DFT results

Within PW6B95-D3(BJ)//ωB97X-D3(BJ), the gas-phase silylation IrCl3 + SiHCl3 → Ir(SiCl3)Cl2 + HCl (remark: not checked against measurements; strong spin-orbit coupling is left out) is found to have an activation enthalpy at 298 K (from separated reactants, triplet path) of -44.2 kJ/mol. Within r2SCAN+rVV10//rev-vdW-DF2, NH2* decomposition into NH* and H* on molybdenum (321) precovered with 14.4 NH nm⁻² (1.11 nm² cell) (remark: not checked against measurements; the search may have missed a lower arrangement of the layer) is found to have a reaction energy (each species adsorbed separately) of 0.12 eV. Within r²SCAN, Ge on Zr's site next to Ge on Zr's site in monoclinic ZrO2 (P21/c) (charge -2, atom: Ge with 6 O at 1.86 to 2.25 Å, part of the defect) is found to have a Bader charge of Ge (ground state) of 2.48 e. Within r²SCAN, the Zr-vacancy pair (Zr_Y–V_Y) in bixbyite Y2O3 (charge -2, on the Y site with 6 O at 2.28 Å and the Y site with 6 O at 2.25 to 2.33 Å) is found to have a Bader charge of O (one atom 1.5 Å from the defect's centre) of -1.39 e, a Bader charge of O (one atom 1.6 Å from the defect's centre) of -1.37 e, a Bader charge of O (one atom 2.9 Å from the defect's centre) of -1.44 e, a Bader charge of O (mean over 2 atoms 3.0 Å from the defect's centre) of -1.44 e, a Bader charge of Y (mean over 2 atoms 3.0 Å from the defect's centre) of 2.20 e and a Bader charge of O (mean over 2 atoms 3.3 Å from the defect's centre) of -1.44 e. Within optB86b-vdW, a bilayer of GaSe-type GaInS2 (S-Ga-In-S from the bottom) on GaSe-type GaInS2 (S-In-Ga-S from the bottom) sliding from AbbA BaaB to AbbA CbbC stacking (sites lettered from the bottom, anions in capitals) (remark: not checked against measurements; this method probably binds layers somewhat too strongly) is found to have an interlayer binding energy (in AbbA CbbC stacking) of 19.09 meV/Å², a sliding barrier (out of AbbA CbbC stacking) of 19.19 meV per unit cell, a sliding barrier per area (out of AbbA CbbC stacking) of 1.598 meV/Å² and a sliding barrier (out of AbbA BaaB stacking) of 14.69 meV per unit cell. interstitial Si near the interface of HfO2/SiO2 on Si(001) (1.3 Å into the amorphous HfO2 from interface 2, the first interface of SiO2 with HfO2, bonded to 1 Hf + 3 O at charge +2, bonded to 3 O + 1 Si at charge 0) was studied in r²SCAN (remark: one site in one model; one charge is only metastable; the glass itself may hold the carrier; includes a wider rearrangement of the stack; its depth differs with its charge; the same calculation in HSE06 missed its lab check), where its transition level above valence band of Si (+1/0) equals 0.94 eV. Within r2SCAN+rVV10 with HSE06 band edges, interstitial O in Al2SbAs (P-4m2) (an ordered alloy) (remark: a lower state may be missing) is found to have a lowest stable charge of -2 e. a single Co atom adsorbed on a pseudomorphic Ru bilayer on Cu(111) was studied in PBEsol (remark: not checked against measurements; the adatom is partly embedded, or the surface buckles under it; probably depends on the cell's size; the added element's arrangement is assumed), where its hopping diffusion barrier in the easiest direction equals 0.850 eV and its barrier for exchange with a surface atom equals 1.391 eV. Al incorporated on the Ti sublattice (Al_Ti) in antiferrodistortive SrTiO3 (net spin 1 μB at charge 0 and 0 μB at charge -1) was studied in HSE06 (remark: one charge is never the lowest (negative U); depends on the cell's size; may include a distortion of the host itself; such values missed their lab check), where its effective phonon energy (charge 0, along the 0/-1 configuration coordinate) equals 30 meV, its relaxation energy (charge -1, from the geometry of charge 0) equals 1.18 eV, its Huang Rhys factor (charge -1, from the geometry of charge 0) equals 29, its effective phonon energy (charge -1, along the 0/-1 configuration coordinate) equals 34 meV and its emission width at 0 K (electron capture at charge 0) equals 0.56 eV. Within HSE06, Sr incorporated on the Hf sublattice (Sr_Hf) in ordered Hf0.5Zr0.5O2 (P-1, #2) (an ordered alloy) (remark: a charge may not be stable; a further charge may be stable) is found to have a highest stable charge of 0.00 e. interstitial H near the Si(001)/HfO2 interface (0.5 Å into the Si from interface 2, the lower (001) face of Si against HfO2, bonded to 1 O at charge +1, bonded to 2 Hf at charge -1) was studied in HSE06 (remark: one site in one model; one charge is only metastable; its depth differs with its charge; this method missed its lab check; includes rebonding), where its vertical level above valence band of Si (charge 0 to +1) equals -0.06 eV, its relaxation energy after the vertical transition (charge 0 to +1) equals 2.37 eV and its mass-weighted displacement ΔQ between the charge states (+1/0) equals 6.3 amu^½ Å. Within r²SCAN, a substrate-free layer, 2.91 nm thick, parallel to the (10-10) plane of Cu2Al3 (P-3m1, #164) (25 atomic layers, both faces Al-terminated) is found to have a relaxed interlayer spacing (layers 1 and 2 from the top) of 1.194 Å, a relaxed interlayer spacing (layers 2 and 3 from the top) of 1.215 Å and a relaxed interlayer spacing (layers 3 and 4 from the top) of 1.210 Å. BCl3 adsorbed on GaAs(100)-(2×2), ending in As dimers with one H each (coverage 0.78 per nm², intact) was studied in RPBE-D3//r2SCAN+rVV10 (remark: not checked against measurements), where its adsorption energy (negative if bound) equals -0.65 eV. The reaction SiH2(g) → SiH2* (addition to dangling bonds; the Si atom bridges the two sites) at the two atoms of one dimer (bare Si and bare Si) on otherwise H-saturated 3C-SiC(001)-2×1 slab (1.52 nm² cell) was studied in HSE06-D3(BJ)//r2SCAN+rVV10 (remark: not checked against measurements; a structure isn't fully relaxed; other bonds change too; the product isn't quite the equation's), where its reaction energy (from the separated reactants to the product) equals -4.34 eV. Within harmonic transition-state theory on rev-vdW-DF2, the reaction CH3OH* → CH3* + OH* on Rh(100) (remark: this method missed its lab check on barriers) is found to have a log10 of the forward rate constant in s⁻¹ (200 °C) of -1.3, a log10 of the forward rate constant in s⁻¹ (300 °C) of 1.1, a log10 of the forward rate constant in s⁻¹ (400 °C) of 2.8, a log10 of the backward rate constant in s⁻¹ (300 °C, per site at unit coverages) of -4.1 and a log10 of the reaction probability per collision from the gas (300 °C) of -9.2. Within DD-r2SCAN, Sc on Hf's site next to interstitial Cu in monoclinic HfO2 (P21/c) (net spin 0 μB at charge 0 and 1 μB at charge -1, in a metastable form at charge 0) (remark: one charge is never the lowest (negative U); from an extrapolated curve; such values missed their lab check) is found to have a relaxation energy (charge -1, from the geometry of charge 0) of 1.11 eV and a Huang Rhys factor (charge -1, from the geometry of charge 0) of 32. A Zn atom (bonded to 4 O; 3.64 Å from the defect) at an O vacancy holding one H (charge -1; as H on metal; the missing O was bonded to 3 Ga; nearest metals Ga at 1.6 Å, Ga at 1.7 Å, Ga at 2.2 Å, Zn at 3.3 Å and Ga at 3.5 Å) in amorphous Ga-Zn-O with Ga:Zn = 2:1 was studied in r²SCAN (remark: such values missed their lab check; a learned potential made the glass; metals trap two of the electrons), where its quadrupole coupling C_Q of ⁶⁷Zn equals -15.6 MHz and its field-gradient asymmetry η equals 0.36. Zr on Al's site next to a vacancy of N in wurtzite AlN (P63mc) (charge -1, spin 1/2, about Cs symmetry, nucleus: N with 4 Al at 1.85 to 1.94 Å, 3.71 Å from the atom with the most spin, mean of 2 alike) was studied in r2SCAN on HSE06 geometries, where its quadrupole coupling eQVzz/h of ¹⁴N equals -0.12 MHz and its net spin on the atom (in its Voronoi cell) equals 0.008 electrons. The B-B pair (B_Si–B_Si) in sinoite (Si2N2O) (charge -1, spin 1/2, about C1 symmetry, nucleus: O with 2 Si at 1.62 to 1.63 Å, 2.82 Å from the atom with the most spin) was studied in DD-PBE0 on HSE06 geometries, where its isotropic ¹⁷O hyperfine coupling a equals -3.96 MHz, its axial ¹⁷O hyperfine coupling b (A∥ = a + 2b) equals -2.95 MHz, its quadrupole coupling eQVzz/h of ¹⁷O equals -5.58 MHz and its net spin on the atom (in its Voronoi cell) equals 0.015 electrons. rutile TiO2 codoped with 2 Sc_Ti and 1 Mo_Ti per 16 f.u. (lowest arrangement found, stress-free, space group Fmm2, the ideal rutile cell's axes a ≤ b) was studied in LDA (remark: not checked against measurements; the rutile cell can't hold a distortion that may lower it; functionals give different space groups; the cell is polar, so this may be a frozen ferroelectric's response; undoped rutile TiO2 comes out much too soft; includes local shifts around the defects), where its ionic polarization from formal charges equals 1.3 μC/cm². Within RPBE on r2SCAN geometries, iron impurity atoms dissolved in RhSi (Pnma, #62) (rich limits set by the pure elements or spontaneous vacancies, ignoring other compounds) (remark: the same calculation in r2SCAN missed its lab check; this route is in doubt) is found to have an equilibrium activation energy of diffusion by Rh vacancies, from its most stable site (Rh-rich) of 5.26 eV and an equilibrium activation energy of diffusion by Rh vacancies, from its most stable site (Si-rich) of 3.45 eV. Within r2SCAN ΔSCF on r2SCAN+rVV10 geometries, an N atom (bonded to 2 C and Si, and to In of the surface) of intact adsorbed SiMe3(NMe2) on clean In0.5Ga0.5As(110) surface (coverage 0.69 per nm²) (remark: not checked against measurements; the alloy is an ordered stand-in) is found to have a core-level N 1s binding-energy shift (relative to N bonded to 2 C and Si in gaseous SiMe3(NMe2)) of 0.38 eV, an initial-state part of the N 1s shift (relative to N bonded to 2 C and Si in gaseous SiMe3(NMe2)) of 2.41 eV and a final-state (screening) part of the N 1s shift (relative to N bonded to 2 C and Si in gaseous SiMe3(NMe2)) of -2.03 eV. the vapor-phase oxidative addition reaction between Rh(acac)(CO) and PH3 yielding RhH(acac)(PH2)(CO) (acac: acetylacetonate) was studied in PBE0-D3(BJ)//ωB97X-D3(BJ) (remark: the same calculation in ωB97M-V missed its lab check on transition metals' reaction enthalpies; the bond is only partly broken in the product), where its reaction enthalpy at 298 K equals -136.4 kJ/mol. Within DD-PBE0 on HSE06 geometries, Cd on Ga's site next to Mn on Ga's site in wurtzite GaN (P63mc) (charge -1, spin 2, about Cs symmetry) is found to have a net spin on all the Cd atoms of 0.00 electrons, a net spin on all the Ga atoms of 0.11 electrons, a net spin on all the Mn atoms of 3.76 electrons and a net spin on all the N atoms of 0.13 electrons. Within LAK ΔSCF on r2SCAN geometries, an O atom (neighbours Ga at 1.85 Å (which has 5 O), Ga at 2.05 Å (5 O), In at 2.18 Å (6 O), In at 2.29 Å (7 O)) in amorphous In-Ga-O with In:Ga = 2:1 (defect-free, quenched sample 4) (remark: not checked against measurements; a learned potential made the glass) is found to have a core-level O 1s binding-energy shift (relative to its element's mean in the defect-free film) of 0.35 eV. The reaction Cl* + H* → HCl(g) (recombinative desorption) at two bonded surface atoms (Al-Cl and As-H) on AlAs(110) slab, otherwise clean (1.36 nm² cell) was studied in r2SCAN+rVV10 (remark: this method missed its lab check on barriers), where its activation barrier equals 1.51 eV, its reverse barrier (from the adsorbed products) equals 0.13 eV and its overall barrier (largest rise from any state to a later one, desorption included) equals 1.82 eV. Within r²SCAN, a Zn atom (neighbours O at 1.94, 1.99, 2.01, 2.04 and 2.41 Å; nearest metal Ga at 2.77 Å; 3.93 Å from the defect) at interstitial H (charge +1; as a hydroxyl; nearest metals Ga at 2.5 Å, Ga at 2.6 Å, Ga at 2.6 Å, Ga at 2.7 Å and Ga at 3.3 Å) in amorphous Ga-Zn-O with Ga:Zn = 5:1 (remark: such values missed their lab check; a learned potential made the glass; includes a lasting rearrangement of the glass) is found to have a quadrupole coupling C_Q of ⁶⁷Zn of -14.3 MHz and a field-gradient asymmetry η of 0.87. Within PBEsol on HSE06 geometries, the Na-S pair (Na_Zn–S_O) in wurtzite ZnO (P63mc, #186) (charge 0, spin 1/2, about C3v symmetry, nucleus: S with 3 Zn at 2.28 Å and 1 Na at 2.60 Å, part of the defect and with the most spin) (remark: this charge is never the stable one; not a gapped ground state in this method; the isotropic part lacks core polarization) is found to have an isotropic ³³S hyperfine coupling a of 9.38 MHz and an axial ³³S hyperfine coupling b (A∥ = a + 2b) of 27.5 MHz. a single Ar atom inserted into amorphous WN (mean over cells, without zero-point energy) was studied in PBEsol on rescaled r2SCAN geometries (remark: not checked against measurements; a most stable site has a host atom moved to another place, and a lower one may have been missed; a learned potential made the glass), where its solution energy at the most stable site (per atom, from Ar gas) equals 3.53 eV. the AlCl3 + NiCl2 → AlCl4 + NiCl reaction with all species adsorbed on Al-terminated Ni2Al3(10-11) was studied in harmonic transition-state theory on rev-vdW-DF2 (remark: this method missed its lab check on barriers), where its log10 of the forward rate constant in s⁻¹ (200 °C, per site at unit coverages) equals 0.7, its log10 of the forward rate constant in s⁻¹ (300 °C, per site at unit coverages) equals 2.7, its log10 of the forward rate constant in s⁻¹ (400 °C, per site at unit coverages) equals 4.1 and its log10 of the backward rate constant in s⁻¹ (300 °C, per site at unit coverages) equals 7.4. Se-doped AlAs (F-43m, 3.4×10²⁰ cm⁻³, 1.56% of As sites substituted) (periodic array of neutral dopants, at the undoped r2SCAN lattice) was studied in r²SCAN (remark: not checked against measurements), where its mean linear lattice strain if the cell were freed equals -0.021 %, its linear lattice strain per dopant density equals -0.62 Å³ and its calculated change in the band gap from the dopants' lattice strain alone equals -0.001 eV. F ingress at the Al-terminated (110) face of Al3Ti (the most weakly bound atom of an adsorbed layer of 5.7 F atoms/nm² (4 per cell), with the others left on the surface, from its most stable site up to 2.15 Å deep to that 2.15 to 5 Å deep) was studied in BEEF-vdW on rescaled rev-vdW-DF2 geometries (remark: not checked against measurements; not the effective barrier, as the route passes a lower minimum that would trap the atom), where its energy of the saddle point relative to the starting site (without zero-point energy) equals 0.81 eV.